At the DFT-LDA level, Sc3SiTe2(010) (C2/m) (18.0 Å film) shows a work function of 3.69 eV. At the r²SCAN level, NbMoN2(11-20) (P6_3/mmc) (7.2 Å film) shows a work function of 3.81 eV. At the vdW-DF-cx level, a (10-10) thin film of AuGa (about 10 Å thick, with Si for the outermost Ga) shows a work function of 4.71 eV. According to GGA-PBEsol, Pt4Pd3Sb(100) (I4/mmm) (4.0 Å film) has a work function of 5.31 eV. According to DFT-LDA, a (100) thin film of Au4Ag5In (about 7 Å thick (on the ordered crystal's own axes), with Li for the outermost Ag) has a work function of 3.94 eV. According to GGA-PBEsol, the (11-20) surface of ScTaN2 (P63/mmc) (7.6 Å film) has a work function of 3.57 eV. According to HSE, a (0001) thin film of RhPd (about 9 Å thick ({0001} on the underlying hexagonal axes)) has a work function of 5.16 eV. According to WC, the (100) surface of Ca3Y (P4/nmm) (9.4 Å film) has a work function of 1.56 eV. At the r²SCAN level, ZrTiAs2(11-20) (P-3m1) (9.2 Å film) shows a work function of 4.08 eV. According to GGA-PBEsol, the (010) surface of Sr3In4Al2 (C2/m) (7.3 Å film) has a work function of 3.61 eV. According to SG4, the (110) surface of ZrRuIrAl (F-43m) (8.8 Å film) has a work function of 4.23 eV. At the HSEsol level, tetragonal pentavanadium trisilicide(101) (6.3 Å film) shows a work function of 4.18 eV.